Relaxed structures from a DFT study of Cd on Ga's site at the As core of the 90° Shockley partial in GaAs (F-43m)

They can include metastable forms and reference structures, such as a clean host or a free molecule. Learned potentials proposed many of the starting structures, and made any amorphous part.

The defect in the dipole's cell (As288CdGa287, charge -1), relaxed in r2SCAN:
576
Lattice="19.6274 -19.6999 0.0151 21.968 19.6999 -0.0305 0 0 16.0337" pbc="T T T"
As 20.425 -16.828 0.015
Ga 22.715 -16 0.012
As 15.674 -13.538 0.017
As 22.618 -13.542 0.008
Ga 17.993 -12.715 0.016
As 17.966 -10.251 0.009
As 10.976 -10.228 0.015
Ga 20.285 -9.437 0.006
As 20.322 -6.977 0.006
As 27.192 -7.001 -0.003
Ga 22.639 -6.155 0.001
Ga 29.494 -6.216 0.015
Ga 8.595 -6.108 0.017
Ga 15.704 -6.134 0
As 29.538 -3.765 0.005
As 8.504 -3.653 0.017
As 22.762 -3.694 -0.001
Ga 3.814 -2.867 0.012
Ga 18.191 -2.866 -0.001
As 18.535 -0.422 -0.001
Ga 1.123 0.414 0.012
As 35.436 2.818 0.016
As 21.144 2.87 -0.005
Ga 23.476 3.706 -0.007
Ga 37.747 3.696 0.002
Ga 16.643 3.751 -0.002
As 30.604 6.108 0.028
As 16.712 6.186 0.004
As 23.585 6.16 -0.003
Ga 19.005 6.992 -0.003
Ga 25.916 6.975 0.002
Ga 32.934 6.988 -0.009
As 12.132 9.408 -0.016
As 19.024 9.437 0.003
As 25.95 9.436 -0.002
Ga 14.428 10.205 0.023
Ga 21.323 10.259 -0.009
Ga 28.275 10.263 0.011
As 21.285 12.71 -0.015
As 28.248 12.727 -0.005
Ga 16.691 13.46 -0.014
Ga 23.586 13.54 -0.014
As 23.48 15.994 -0.025
Ga 18.845 16.799 -0.014
As 3.461 -0.416 0.072
Ga 7.91 0.399 0.056
Ga 30.596 3.617 0.088
As 14.403 12.642 0.064
Ga 31.842 -3.042 0.198
Ga 13.89 0.62 0.269
As 32.359 -0.656 0.653
Ga 11.645 0.611 1.302
As 34.598 -0.637 1.658
Ga 12.179 -6.042 1.943
As 12.242 -3.561 1.851
As 28.785 -0.477 1.949
Ga 24.329 0.425 1.931
As 10.97 2.932 1.894
Ga 8.7 7.007 1.944
As 16.966 -16.83 2.031
Ga 19.266 -15.994 2.021
As 19.165 -13.536 2.016
As 26.042 -13.509 1.988
Ga 14.471 -12.73 2.02
Ga 21.469 -12.72 2.01
As 21.436 -10.262 2.007
As 28.302 -10.263 1.987
As 14.467 -10.247 2.009
Ga 30.612 -9.513 1.999
Ga 9.817 -9.377 2.03
Ga 16.802 -9.425 2.015
Ga 23.737 -9.437 2.006
As 30.601 -7.088 2.004
As 16.841 -6.957 2.018
As 23.766 -6.984 2.004
As 9.828 -6.886 2.017
Ga 26.071 -6.178 1.999
Ga 19.178 -6.149 2.011
As 5.026 -3.669 2.027
As 19.307 -3.689 2.016
As 26.163 -3.721 1.996
Ga 35.086 -3.013 1.981
Ga 21.643 -2.857 2.001
Ga 28.467 -2.935 2.01
Ga 14.685 -2.804 1.978
As 21.973 -0.409 1.983
Ga 17.502 0.413 2.03
Ga 39.306 0.409 1.993
As 4.234 2.869 2.001
As 17.718 2.87 2.003
As 24.641 2.872 1.986
Ga 34.165 3.631 2.018
Ga 20.021 3.699 2.002
Ga 27.016 3.668 1.997
Ga 6.487 3.75 1.961
Ga 13.212 3.821 1.968
As 27.093 6.138 2
As 34.09 6.122 1.979
As 13.27 6.239 1.999
As 20.13 6.154 2.002
Ga 29.444 6.944 2.041
Ga 15.575 6.986 2.008
Ga 22.439 6.986 2.001
As 15.581 9.421 2.023
As 22.474 9.443 2
As 29.466 9.434 2.015
Ga 17.87 10.247 2.008
Ga 24.789 10.271 2.001
As 17.829 12.692 2.009
As 24.762 12.731 1.996
Ga 20.12 13.514 1.989
Ga 27.08 13.571 2.002
As 20.016 15.957 1.976
Ga 22.289 16.811 1.976
As 21.991 19.268 1.967
Ga 32.885 -6.303 2.111
Ga 7.346 -2.788 2.064
As 15.213 -0.395 2.059
Ga 4.65 0.422 2.065
As 31.722 2.773 2.135
As 32.843 -3.878 2.226
As 7.035 -0.336 2.202
Ga 31.041 0.392 2.431
As 11.757 -0.357 3.632
Cd 35.726 0.457 3.809
Ga 11.191 -2.745 3.913
As 38.193 -0.482 3.934
Ga 27.647 0.405 3.903
Ga 9.857 3.801 3.923
As 9.846 6.233 3.94
As 20.431 -16.831 4.021
Ga 22.721 -16.001 4.022
As 15.689 -13.509 4.018
As 22.613 -13.548 4.015
Ga 18.004 -12.699 4.016
Ga 24.904 -12.726 4.007
As 24.862 -10.278 4.007
As 10.979 -10.245 4.028
As 17.977 -10.243 4.014
Ga 27.157 -9.481 3.996
Ga 13.305 -9.377 4.007
Ga 20.294 -9.433 4.011
As 20.33 -6.977 4.01
As 27.157 -7.047 4.003
As 13.324 -6.888 3.983
Ga 29.466 -6.334 4.007
Ga 22.642 -6.152 4.006
Ga 15.681 -6.103 4.021
Ga 8.673 -5.993 4.028
As 29.462 -3.919 3.997
As 22.761 -3.697 4.002
As 36.237 -3.725 4.024
As 15.779 -3.637 4.029
As 8.7 -3.487 4.032
Ga 3.784 -2.878 4.02
Ga 25.075 -2.876 3.997
Ga 18.161 -2.846 4.017
As 3.449 -0.423 4.019
As 25.347 -0.423 3.972
Ga 1.128 0.412 3.998
Ga 14.055 0.399 4.046
Ga 20.874 0.421 4.021
As 28.154 2.827 4.024
As 14.286 2.872 3.955
As 21.158 2.872 4.002
As 7.573 2.998 3.99
As 35.383 3.003 4.013
Ga 16.581 3.685 4
Ga 23.49 3.702 3.994
Ga 37.724 3.732 3.986
As 16.682 6.139 4.01
As 23.6 6.163 3.999
Ga 12.136 7.018 4.001
Ga 18.982 6.963 4.004
Ga 25.932 6.987 4.001
Ga 32.942 6.961 4.011
As 12.13 9.445 4.007
As 19.012 9.414 4.005
As 25.973 9.457 4.001
Ga 14.44 10.202 4.034
Ga 21.31 10.249 4.004
Ga 28.304 10.303 4.01
As 21.273 12.702 4
As 28.308 12.788 4
Ga 16.684 13.525 4.013
Ga 23.572 13.531 3.997
As 23.457 15.984 3.989
Ga 18.892 16.805 3.983
As 18.525 -0.404 4.074
Ga 30.585 3.601 4.135
As 30.602 6.095 4.073
As 14.425 12.63 4.073
Ga 31.674 -3.041 4.237
Ga 8.071 0.609 4.289
As 31.167 -0.633 4.765
Ga 10.31 0.602 5.326
As 28.859 -0.623 5.756
Ga 39.284 0.401 5.925
As 10.941 2.925 5.905
As 16.947 -16.835 6.01
Ga 19.254 -16.003 6.022
As 19.157 -13.542 6.022
As 26.04 -13.506 6.025
Ga 14.506 -12.689 6.021
Ga 21.463 -12.727 6.021
As 21.429 -10.268 6.018
As 28.305 -10.263 6
As 14.484 -10.221 6.009
Ga 30.607 -9.486 6.027
Ga 9.817 -9.381 6.032
Ga 16.816 -9.416 6.016
Ga 23.73 -9.445 6.01
As 30.599 -7.059 6.035
As 16.855 -6.957 6.011
As 23.755 -6.995 6.012
As 9.827 -6.891 6.03
Ga 26.06 -6.204 6.009
Ga 19.188 -6.149 6.013
Ga 12.175 -6.044 6.008
As 26.129 -3.757 6.008
As 5.001 -3.699 6.016
As 19.317 -3.694 6.008
As 12.229 -3.558 6.005
Ga 28.429 -3.026 5.982
Ga 21.653 -2.863 6.008
Ga 35.07 -2.928 6.039
Ga 7.306 -2.808 6.015
As 34.759 -0.5 5.986
As 21.988 -0.417 6.016
Ga 24.306 0.438 5.996
As 4.229 2.875 6.015
As 17.697 2.866 6.01
As 24.624 2.882 6.007
Ga 13.232 3.714 5.969
Ga 20.015 3.688 6.003
Ga 26.982 3.697 6
Ga 34.229 3.742 6.042
Ga 6.494 3.753 6.019
As 20.125 6.147 6.007
As 13.257 6.163 5.989
As 27.082 6.159 6.013
As 34.141 6.197 6.033
Ga 8.705 6.999 5.962
Ga 15.555 6.961 6.015
Ga 22.437 6.975 6.003
Ga 29.428 6.973 6.048
As 15.574 9.401 6.034
As 22.471 9.432 6.006
As 29.459 9.452 6.022
Ga 17.867 10.229 6.006
Ga 24.786 10.256 6.005
As 17.835 12.675 6
As 24.753 12.714 6
Ga 20.12 13.52 6.008
Ga 27.067 13.548 5.998
As 20.016 15.967 6
Ga 22.292 16.822 5.997
As 22.006 19.282 5.988
Ga 32.894 -6.293 6.087
Ga 14.641 -2.776 6.056
As 6.752 -0.399 6.095
Ga 4.471 0.412 6.058
Ga 17.326 0.422 6.07
As 32.864 -3.866 6.169
As 14.933 -0.327 6.196
As 31.918 2.819 6.157
Ga 32.566 0.425 6.483
As 10.2 -0.383 7.636
Ga 10.815 -2.77 7.913
As 25.508 -0.422 7.935
Ga 27.903 0.417 7.888
Ga 35.911 0.37 7.891
Ga 9.871 3.77 7.925
As 20.427 -16.827 8.029
Ga 22.716 -15.999 8.028
As 15.675 -13.535 8.027
As 22.62 -13.54 8.025
Ga 17.995 -12.713 8.028
Ga 24.902 -12.682 8.016
As 10.976 -10.227 8.047
As 17.967 -10.25 8.025
As 24.876 -10.238 8.016
Ga 13.314 -9.405 8.018
Ga 20.286 -9.435 8.022
Ga 27.18 -9.439 8.004
As 20.323 -6.975 8.022
As 27.201 -6.992 8.014
As 13.355 -6.933 7.992
Ga 22.64 -6.153 8.018
Ga 29.505 -6.201 8.032
Ga 8.595 -6.108 8.035
Ga 15.704 -6.134 8.018
As 36.229 -3.804 8.01
As 8.504 -3.653 8.035
As 15.832 -3.678 8.012
As 22.764 -3.693 8.015
As 29.562 -3.745 8.027
Ga 3.813 -2.867 8.036
Ga 18.191 -2.865 8.016
Ga 25.084 -2.863 8.006
As 18.535 -0.422 8.016
As 38.225 -0.435 7.964
Ga 20.855 0.422 7.999
As 35.436 2.824 8.015
As 7.628 2.88 7.999
As 21.144 2.871 8.011
As 28.189 2.857 7.981
As 14.361 3.002 8.006
Ga 23.476 3.707 8.009
Ga 37.749 3.7 8.001
Ga 16.643 3.752 8.014
As 30.604 6.11 8.05
As 9.839 6.204 7.96
As 16.712 6.186 8.019
As 23.585 6.161 8.013
Ga 12.137 6.979 7.991
Ga 19.005 6.993 8.012
Ga 25.916 6.975 8.018
Ga 32.933 6.988 8.028
As 12.132 9.408 8.001
As 19.023 9.439 8.014
As 25.95 9.436 8.015
Ga 14.429 10.204 8.039
Ga 21.323 10.26 8.012
Ga 28.275 10.263 8.027
As 21.284 12.711 8.012
As 28.248 12.728 8.012
Ga 16.691 13.461 8.008
Ga 23.585 13.541 8.007
As 23.479 15.994 8.001
Ga 18.847 16.801 7.996
As 3.46 -0.416 8.104
Ga 1.123 0.414 8.051
Ga 7.91 0.399 8.075
Ga 30.596 3.619 8.097
As 14.405 12.64 8.079
Ga 31.874 -3.016 8.229
Ga 13.89 0.62 8.285
As 32.414 -0.629 8.768
Ga 11.646 0.611 9.319
As 34.711 -0.617 9.779
As 12.242 -3.561 9.869
Ga 24.328 0.425 9.945
As 10.97 2.931 9.911
As 16.976 -16.821 10.03
Ga 19.28 -15.991 10.034
As 19.165 -13.536 10.03
As 26.043 -13.507 10.005
Ga 14.47 -12.745 10.033
Ga 21.47 -12.718 10.027
As 14.465 -10.259 10.027
As 21.436 -10.262 10.024
As 28.304 -10.26 10.004
Ga 30.614 -9.511 10.015
Ga 16.799 -9.433 10.031
Ga 23.737 -9.436 10.023
As 30.605 -7.085 10.021
As 16.839 -6.963 10.036
As 23.767 -6.983 10.021
As 9.828 -6.884 10.037
Ga 19.176 -6.152 10.028
Ga 26.072 -6.176 10.015
Ga 12.179 -6.042 9.962
As 5.028 -3.669 10.047
As 19.305 -3.691 10.032
As 26.164 -3.719 10.012
Ga 35.106 -3.035 10.026
Ga 21.641 -2.858 10.016
Ga 28.468 -2.932 10.024
Ga 14.685 -2.804 9.995
As 28.782 -0.474 9.96
As 21.973 -0.41 9.999
Ga 17.503 0.413 10.047
Ga 39.265 0.422 9.989
As 4.235 2.871 10.018
As 17.718 2.87 10.019
As 24.639 2.871 10.002
Ga 34.161 3.575 10.02
Ga 20.021 3.699 10.018
Ga 27.014 3.668 10.012
Ga 6.489 3.752 9.978
Ga 13.213 3.82 9.984
As 27.091 6.138 10.017
As 34.097 6.081 10.013
As 13.271 6.238 10.016
As 20.13 6.153 10.016
Ga 8.701 7.008 9.96
Ga 15.575 6.983 10.024
Ga 22.439 6.984 10.018
As 15.582 9.417 10.039
As 22.475 9.441 10.018
As 29.464 9.436 10.032
Ga 17.873 10.238 10.023
Ga 24.789 10.27 10.018
As 17.833 12.682 10.024
As 24.764 12.73 10.014
Ga 20.117 13.523 10.013
Ga 27.08 13.571 10.019
As 20.003 15.975 10.002
Ga 22.283 16.814 10
As 21.958 19.271 10.006
Ga 9.815 -9.373 10.053
Ga 32.892 -6.308 10.127
Ga 7.347 -2.787 10.082
As 15.213 -0.396 10.076
Ga 4.654 0.423 10.088
Ga 29.439 6.947 10.057
As 7.036 -0.335 10.222
As 31.707 2.771 10.154
As 32.855 -3.881 10.25
Ga 31.026 0.394 10.479
As 11.759 -0.357 11.649
Ga 11.193 -2.744 11.929
As 38.069 -0.43 11.937
Ga 27.642 0.403 11.918
Ga 35.678 0.413 11.888
Ga 9.858 3.801 11.94
As 20.434 -16.827 12.038
Ga 22.725 -15.998 12.04
As 15.672 -13.545 12.034
As 22.613 -13.547 12.032
Ga 17.994 -12.722 12.033
Ga 24.904 -12.725 12.024
As 10.98 -10.255 12.045
As 17.968 -10.261 12.031
As 24.862 -10.278 12.024
Ga 27.157 -9.482 12.013
Ga 13.304 -9.384 12.023
Ga 20.286 -9.444 12.028
As 20.325 -6.985 12.026
As 27.155 -7.048 12.019
As 13.323 -6.894 12
Ga 29.465 -6.338 12.024
Ga 22.637 -6.156 12.022
Ga 15.68 -6.106 12.037
Ga 8.672 -5.99 12.045
As 29.455 -3.923 12.012
As 22.756 -3.7 12.017
As 15.778 -3.64 12.046
As 8.702 -3.485 12.048
Ga 3.784 -2.877 12.037
Ga 25.07 -2.878 12.011
Ga 18.161 -2.848 12.033
As 3.442 -0.422 12.036
As 25.343 -0.424 11.988
Ga 1.119 0.416 12.017
Ga 20.874 0.42 12.037
As 28.151 2.827 12.041
As 14.287 2.871 11.972
As 21.156 2.871 12.018
As 35.411 2.859 12.016
As 7.574 2.998 12.007
Ga 16.582 3.684 12.017
Ga 23.489 3.7 12.011
Ga 37.751 3.693 11.999
As 16.683 6.137 12.027
As 9.845 6.232 11.957
As 23.599 6.161 12.016
Ga 32.943 6.949 12.027
Ga 12.136 7.015 12.018
Ga 18.983 6.958 12.021
Ga 25.929 6.986 12.018
As 12.129 9.441 12.023
As 19.014 9.408 12.021
As 25.972 9.456 12.017
Ga 21.31 10.249 12.021
Ga 28.302 10.304 12.027
As 21.273 12.704 12.017
As 28.309 12.788 12.017
Ga 16.689 13.479 12.034
Ga 23.574 13.531 12.014
As 23.456 15.985 12.006
Ga 18.847 16.818 11.999
As 36.233 -3.773 12.051
As 18.525 -0.405 12.091
Ga 14.057 0.399 12.062
Ga 30.576 3.614 12.149
As 30.597 6.101 12.089
Ga 14.44 10.19 12.052
As 14.423 12.616 12.091
Ga 31.668 -3.052 12.25
Ga 8.077 0.611 12.305
As 31.137 -0.648 12.772
Ga 10.313 0.603 13.343
As 28.842 -0.63 13.777
As 34.765 -0.482 13.92
As 10.942 2.925 13.922
As 16.952 -16.83 14.042
Ga 19.263 -16.004 14.041
As 19.154 -13.545 14.041
As 26.041 -13.506 14.041
Ga 14.507 -12.704 14.041
Ga 21.461 -12.729 14.038
As 21.426 -10.271 14.035
As 28.306 -10.264 14.016
As 14.483 -10.233 14.024
Ga 30.608 -9.487 14.044
Ga 9.815 -9.378 14.043
Ga 16.814 -9.424 14.033
Ga 23.727 -9.449 14.026
As 16.853 -6.963 14.027
As 23.75 -6.998 14.028
As 9.827 -6.889 14.044
Ga 19.186 -6.153 14.029
Ga 26.054 -6.209 14.025
Ga 12.175 -6.044 14.023
As 26.118 -3.762 14.023
As 5.004 -3.699 14.031
As 19.316 -3.697 14.025
As 12.23 -3.558 14.021
Ga 28.416 -3.035 13.996
Ga 21.651 -2.865 14.025
Ga 35.076 -2.944 14.038
Ga 7.308 -2.807 14.03
As 21.987 -0.418 14.033
Ga 24.305 0.436 14.014
Ga 39.231 0.409 13.964
As 4.231 2.876 14.032
As 17.697 2.865 14.027
As 24.622 2.881 14.024
Ga 13.232 3.714 13.986
Ga 20.015 3.687 14.02
Ga 26.98 3.696 14.018
Ga 6.495 3.754 14.036
As 20.125 6.145 14.025
As 13.257 6.162 14.006
As 27.079 6.158 14.03
As 34.151 6.157 14.03
Ga 8.706 6.998 13.978
Ga 15.555 6.957 14.033
Ga 22.437 6.972 14.02
As 22.472 9.429 14.021
As 29.458 9.453 14.039
Ga 17.871 10.216 14.025
Ga 24.786 10.255 14.021
As 17.841 12.659 14.023
As 24.754 12.713 14.015
Ga 20.117 13.529 14.018
Ga 27.068 13.547 14.014
As 20.003 15.986 14.009
Ga 22.286 16.824 14.009
As 21.968 19.283 13.987
As 30.601 -7.059 14.051
Ga 32.898 -6.297 14.103
Ga 14.641 -2.776 14.072
As 6.756 -0.399 14.107
Ga 4.476 0.414 14.068
Ga 17.326 0.421 14.087
Ga 34.24 3.689 14.067
Ga 29.423 6.974 14.066
As 15.575 9.398 14.053
As 32.863 -3.867 14.18
As 14.933 -0.327 14.213
As 31.909 2.825 14.163
Ga 32.534 0.435 14.443
As 10.202 -0.383 15.652
Ga 10.815 -2.77 15.929
Ga 27.899 0.414 15.915
Ga 35.889 0.359 15.899
Ga 9.872 3.77 15.942
Ga 24.9 -12.685 16.033
As 24.872 -10.242 16.032
Ga 13.314 -9.405 16.031
Ga 27.176 -9.446 16.02
As 13.355 -6.933 16.006
As 36.228 -3.807 16.018
As 15.832 -3.678 16.028
Ga 25.082 -2.866 16.025
As 25.505 -0.424 15.954
As 38.208 -0.437 16.007
Ga 20.856 0.422 16.017
As 7.628 2.879 16.016
As 28.189 2.854 15.998
As 14.361 3.002 16.023
As 9.839 6.203 15.977
Ga 12.137 6.978 16.007
